Simulation summary

Task: estimate the PBE0-D3(BJ)//ωB97X-D3(BJ) result for gaseous SbCl2(OEt) (name: dichloro(ethoxo)antimony) (remark: not checked against measurements; the ion is at best metastable).
Answer: IE_ad 9.50 eV

Q: What does BEEF-vdW on rev-vdW-DF2 geometries give for an ordered monolayer of the alkyne C6H10 (R-C≡CH → RCC* + ½ H2, R = butyl) on clean copper (100) surface (areal density 3.94 nm⁻², 1-molecule supercell) (remark: this kind of calculation missed its lab check; such changes were mostly too negative)?
A: The work function shift relative to the uncoated surface is -1.44 eV.

Q: What does HSE give for a gallium–vacancy defect pair (Ga_Hf–V_O) in ordered Hf₀.₅Zr₀.₅O₂ [Pc] (ordered alloy, ground-state structure in each charge state) (remark: not checked against measurements)?
A: The hydrostatic strain-induced shift in formation energy for charge state q = -1 at ΔV/V = -1.5%, with EF at the valence band maximum is 13 meV, the hydrostatic strain-induced shift in formation energy for charge state q = -1 at ΔV/V = +1.5%, with EF at the valence band maximum is -42 meV, the change in defect formation energy at -2% biaxial strain in the (001) plane for charge state -1, with the Fermi level at the VBM is -165 meV, the change in defect formation energy at +2% biaxial strain in the (001) plane for charge state -1, with the Fermi level at the VBM is -40 meV, the ΔE^f (q = -1, EF = Ev, σ ∥ [100], ε = -1%) is -17 meV and the ΔE^f (q = -1, EF = Ev, σ ∥ [100], ε = +1%) is -2 meV.

Q: What does ωB97X-D3(BJ) give for the encounter complex for gas-phase conversion of SiHCl₃ and AlI₃ into SiCl₃I and AlHI₂ by ligand exchange (singlet spin state)?
A: The molar entropy at 298 K and 1 bar referenced to the isolated reactants is -155.0 J/(mol K), the r_Cl–Al (extra reactant–reactant bond) is 2.48 Å, the Cl-Al Mayer bond order (extra bond between the reactants) is 0.42 and the Σq_Hirshfeld (atoms of reactant 1) is 0.20 e.

Q: What does rev-vdW-DF2//r2SCAN+rVV10 give for the etch step *Al + *Br → AlBr(g) (the Al is an adatom, and takes Br from the terrace) on NiAl(110) with 1.1 Br per nm² on its terrace (0.92 nm² cell) (remark: not checked against measurements)?
A: The ΔE_rxn including desorption of the products is 1.41 eV, the energy of reaction to the adsorbed products, desorption energy not included is -0.92 eV and the E_des of the gaseous product is 2.33 eV.

Task: estimate the LAK on r2SCAN geometries result for an O atom (bonded to 4 In; 2.72 Å from the defect) at interstitial H (charge +1; as a hydroxyl; nearest metals In at 2.4 Å, In at 2.6 Å, In at 2.7 Å, In at 2.7 Å and Ga at 2.9 Å) in amorphous In-Ga oxide (In:Ga = 2:1) (remark: such values missed their lab check; a learned potential made the glass; the sign means little, as η is near 1).
Answer: ¹⁷O quadrupolar coupling constant C_Q -3.17 MHz

Q: What does transition-state theory on ωB97M-V//r2SCAN+rVV10 give for the reaction HfCl4 → HfCl3* + Cl* at a full inhibitor layer of benzenethiol (bound by PhSH + OH* → C6H5S* + H2O; 4.2 per nm²), less one molecule per cell, on amorphous HfO2 with 6.7 OH per nm² (1.19 nm² cell, gas at 10 Pa) (remark: not checked against measurements; one patch of a glass that a learned potential made; the top may be a constrained point on the way into the layer; with estimated vibrations)?
A: The log10 k_fwd (k_fwd in s⁻¹, adsorbed reactant) at 250 °C is 4.1.

Q: What does scalar-relativistic Hartree-Fock give for a single gas-phase pair of neutral V and Cu atoms (lowest electronic state found, head-on collision, vs. center-of-mass energy) (remark: not checked against measurements)?
A: The distance of closest approach r0 at E = 3 eV is 1.855 Å, the distance of closest approach r0 at E = 10 eV is 1.515 Å, the distance of closest approach r0 at E = 30 eV is 1.219 Å, the distance of closest approach r0 at E = 100 eV is 0.942 Å, the distance of closest approach r0 at E = 300 eV is 0.716 Å and the distance of closest approach r0 at E = 1000 eV is 0.518 Å.

Task: estimate the r2SCAN+rVV10//rev-vdW-DF2 result for the reaction Mo(acac)* → Mo* + acac* on Mo(111) (acac: acetylacetonate) (remark: the same calculation in rev-vdW-DF2 missed its lab check; the barrier may be too low, as DFT didn't follow the whole path; an earlier saddle may be higher; the saddle is mainly another motion than the bond's breaking).
Answer: energy barrier for the surface reaction from the adsorbed initial state 0.96 eV

Task: estimate the HSE06 (partly with r2SCAN force constants) + T-matrix and Boltzmann transport result for C on N's site in β-Si3N4 [P63/m] (2c (on the threefold axis) N site, neutral, 1 unpaired electron, 1e20 defects/cm³, averaged over directions) (remark: the same calculation in r2SCAN missed its lab check; leaves out scattering by the defect's spin or reorientation; this method makes the pure crystal's conductivity far too high).
Answer: lattice thermal conductivity at room temperature with a boundary scattering length of 20 nm 23.7 W m-1 K-1, lattice thermal conductivity at room temperature with a boundary scattering length of 100 nm 59.3 W m-1 K-1 and lattice thermal conductivity at room temperature with a boundary scattering length of 1000 nm 123 W m-1 K-1

Q: What does PBE0-D3(BJ)//ωB97X-D3(BJ) give for the gas-phase dissociative electron attachment e⁻ + PH2(iPr) → PH(iPr)⁻ + H (remark: not checked against measurements)?
A: The thermochemical threshold Eth(0 K) is 2.38 eV.

Task: estimate the PBEsol ΔSCF on HSE06 geometries result for a Hf atom (bonded to 6 O at 2.02 to 2.54 Å; 2.1 Å from the defect's centre; 4.7 Å into the amorphous HfO2 from the interface) at an O vacancy (charge +1; spin moment 1 μB; 3.1 Å into the amorphous HfO2 from the interface) in a stack of amorphous HfO₂ film on amorphous Al₂O₃ (remark: atoms' shifts narrowly missed their lab check; one small model of the interface; the frozen core made Hf's shifts 21% too large in test molecules).
Answer: initial-state Hf 4f CLS vs. the mean line of the defect-free a-HfO₂ interior 0.51 eV

Q: What does r2SCAN+rVV10 give for the band of the Ge-B stretch of BH2 bonded to two Ge (mixed with the skeletal bend at GeH bonded to B, Ge and two Si; the higher in wavenumber of 2 such; one mode per cell) at the reacting site after the step BH3(g) + H* → BH2* + H2(g) (at a surface Ge atom next to Ge) on H-terminated Si(001)-(2×1) (cell covering 2.4 square nanometres) (remark: the product may have lower forms)?
A: The harmonic normal-mode frequency is 600 cm-1 and the harmonic band position after H → D exchange is 518 cm-1.

Task: estimate the r2SCAN ΔSCF on r2SCAN+rVV10 geometries result for a Cl atom (in BCl2; bonded to B, and to Ir of the surface) of reacted BCl3 (split into BCl2 (on Ir) and Cl (on Ir)) on bare Ir(111) (coverage 0.98 per nm²) (remark: not checked against measurements; other products may be lower).
Answer: Cl 2p3/2 XPS chemical shift referenced to Cl bonded to B in the free BCl₃ molecule after addition of the adsorbate-free surface's work function -2.16 eV, Cl 2p3/2 BE shift, initial-state part (adsorbate-free surface WF added, reference: Cl bonded to B in gas-phase BCl₃) 1.05 eV and Cl 2p3/2 BE shift due to final-state effects, referenced to Cl bound to B in BCl₃ vapor (WF of the adsorbate-free surface added to the BE) -3.21 eV

Task: estimate the scalar-relativistic ωB97M-V result for a single gas-phase pair of neutral Ne and Sc atoms (lowest-energy spin-unrestricted solution found) (remark: unlike r2SCAN's).
Answer: net number of unpaired electrons at 0.8 Å 1

Task: estimate the r²SCAN result for an In atom (bonded to 6 O; to 5 O without the defect; 3.95 Å from the defect) at an O vacancy holding two H (charge 0; as two H on metals; the missing O was bonded to 1 Ga and 2 Zn; nearest metals Zn at 1.5 Å, Zn at 2.7 Å, Zn at 2.8 Å, Zn at 3.5 Å and Ga at 3.5 Å) in InGaZnO₄ (amorphous) (remark: such values missed their lab check, which had only other elements; a learned potential made the glass; the structure isn't a minimum in HSE06; includes a lasting rearrangement of the glass).
Answer: ¹¹⁵In quadrupolar coupling constant C_Q -150 MHz and EFG asymmetry parameter η 0.04